First-principles data

Within hybrid DFT (HSE06), AuBiO2 in C2/c is found to have a calculated least direct gap of 1.71 eV. MoAs2O6 in Aea2 was studied in hybrid DFT (HSE06), where its calculated least direct gap equals 2.55 eV and its calculated band gap with spin-orbit coupling equals 2.49 eV. Within hybrid DFT (HSE06), Hg4BeSe5 in I-4 is found to have a calculated least direct gap of 0.62 eV. Within HSE06+D3, Cu2ZnSnTeSe3 in P1 is found to have a calculated least direct gap of 0.95 eV, a calculated band gap with spin-orbit coupling of 0.82 eV, a density of 5.95 g/cm³ and an energy above competing phases of 15 meV/atom. NiNdSb in F-43m was studied in hybrid DFT (HSE06) (remark: 4f levels left out), where its calculated least direct gap equals 1.55 eV and its calculated band gap with spin-orbit coupling equals 0.51 eV. Within DFT (r2SCAN), ordered ZnSe0.2S0.8 in I-4m2 is found to have a calculated least direct gap of 2.43 eV. Within hybrid DFT (HSE06), Ag2ZnAlF7 in Imma is found to have a calculated least direct gap of 3.92 eV. Within hybrid DFT (HSE06), TlBO3 in R-3c is found to have a calculated least direct gap of 2.86 eV, a density of 7.64 g/cm³ and an energy above competing phases of -14 meV/atom. Within hybrid DFT (HSE06), MoHgO4 in C2/c is found to have a calculated least direct gap of 4.06 eV, a calculated band gap with spin-orbit coupling of 3.78 eV, a density of 7.05 g/cm³ and an energy above competing phases of -28 meV/atom. Within hybrid DFT (HSE06), Ba3SeO6 in R-3 is found to have a calculated least direct gap of 4.67 eV. Ga2Si3O9 in P6_3/mcm was studied in DFT (r2SCAN), where its calculated least direct gap equals 2.83 eV. Within hybrid DFT (HSE06), Sr4BiV6WO22 in P1 is found to have a calculated least direct gap of 0.75 eV. K4HfTe4 in P42/nmc was studied in hybrid DFT (HSE06), where its calculated least direct gap equals 3.19 eV. Within hybrid DFT (HSE06), Sr3Si2 in P4_32_12 is found to have a calculated least direct gap of 0.87 eV and a calculated band gap with spin-orbit coupling of 0.77 eV. Within hybrid DFT (HSE06), PbTi(BO3)2 in R-3 is found to have a calculated least direct gap of 4.06 eV. Within hybrid DFT (HSE06), SnTi4O10 in P-1 is found to have a calculated least direct gap of 3.45 eV.